First-principles data

Task: estimate the r2SCAN result for NiCu7Zn4 (P-1).
Answer: plasma frequency 7.25 eV, rms Fermi velocity 8.59 ×10⁵ m/s, resistivity times mean free path 8.38 ×10⁻¹⁶ Ω m², lowest plasma frequency 6.85 eV, highest plasma frequency 7.65 eV and resistivity times mean free path along best axis 7.69 ×10⁻¹⁶ Ω m²

Q: What does r2SCAN give for La8PdSn2 (C2/m)?
A: The volume is 33 Å³/atom.